Computed values

Compound & Space group & System & Theory & Unit cell dimension a [angstrom] & b-axis lattice constant [angstrom] & Unit cell dimension c [angstrom] & Crystallographic density Dx [g/cm^3] & Mean nearest-neighbor separation [angstrom] & Smallest first-neighbour distance of potassium [angstrom] \\
\hline
KBiRu2O6 & Imm2 & uniaxial [001] strain of -1.5% & r2SCAN & 5.611 & 7.758 & 5.549 & 7.510 & 2.070 & 2.475 \\